| crystal | space group | theory | remark | E_mix (ref. As2Se3 and As2S3, both C2/m) [meV atom⁻¹] |
|---|---|---|---|---|
| monoclinic As4SeS5 | Cm | HSE06+D3(BJ) | doubtful: it includes the strain energy of another functional's geometry | 0.360 |